We ran r2SCAN+rVV10 on stannite-type CdCu₂SnTe₄ and found that its formation energy is -0.24 eV per atom.
Measurements on CNb2 (phase not stated) find a formation enthalpy of -45.4 kcal/mol (298 K). We ran r2SCAN on CNb₂ (space group Fd3̄m, cubic) and found that its formation energy is -0.46 eV per atom.
We ran r2SCAN on Au₃YZn₂ (space group Pnma, orthorhombic) and found that its formation energy is -0.54 eV per atom.
We ran rev-vdW-DF2 on BrSbZn (space group Cmcm, orthorhombic) and found that its formation energy is -0.42 eV per atom.
When S₄SnZn₂ (space group I4̄, tetragonal) is calculated with HSE06, the formation energy is -0.70 eV per atom.
We ran r2SCAN on MoNbW₂ (space group Immm, orthorhombic) and found that its formation energy is -0.08 eV per atom.
We ran HSE06 on LiNbO3-type MgO₃Sn and found that its formation energy is -2.13 eV per atom.
We ran PBEsol on Cu₂SSe₂Sn (space group Cmc2₁, orthorhombic) and found that its formation energy is -0.27 eV per atom.
When Bi₂MgO₆Ti (space group R3, rhombohedral) is calculated with r2SCAN, the formation energy is -2.25 eV per atom.
When Hg₂I₆Pb (space group C2/c, monoclinic) is calculated with r2SCAN+rVV10, the formation energy is -0.44 eV per atom.
We ran r2SCAN on AlCoRu₆ (space group P4/mmm, tetragonal) and found that its formation energy is 0.04 eV per atom.
We ran r2SCAN+rVV10 on O₁₁Pb₉Ti (space group P4, tetragonal) (non-spin-polarized) and found that its formation energy is -1.58 eV per atom.
When Hf₃N₄Zr (space group P6₃/mmc, hexagonal) is calculated with r2SCAN, the formation energy is -1.91 eV per atom.
We ran r2SCAN on As₄Ba₃Pt₂Zn₂ (space group C2/m, monoclinic) and found that its formation energy is -0.91 eV per atom.
When Co₂Ni₃Tb (space group Cmmm, orthorhombic) is calculated with r2SCAN, the formation energy is -0.23 eV per atom.
When B₄Mo₂NbV (space group Amm2, orthorhombic) is calculated with r2SCAN, the formation energy is -0.70 eV per atom.
When CaCrMg₁₄O₁₆ (space group Pmmm, orthorhombic) is calculated with HSE06, the formation energy is -2.70 eV per atom.
When Mg₂O₃Zn (space group P3̄m1, trigonal) is calculated with HSE06, the formation energy is -2.34 eV per atom.
When OSc₃Zn (space group Pm3̄m, cubic) is calculated with r2SCAN, the formation energy is -1.52 eV per atom.
We ran r2SCAN on SrGe4O9 (space group C2) and found that its formation energy is -2.08 eV per atom.
When LaPd2Sb2 (space group P4/nmm) is calculated with r2SCAN+rVV10, the formation energy is -0.96 eV per atom.
When IrTeY₂ (space group R3̄m, rhombohedral) is calculated with r2SCAN+rVV10, the formation energy is -1.15 eV per atom.
We ran r2SCAN on Hg12Cd11VO24 (space group C2/m) and found that its formation energy is -0.91 eV per atom.
We ran r2SCAN+rVV10 on PdS₃Si (space group C2/m, monoclinic) and found that its formation energy is -0.62 eV per atom.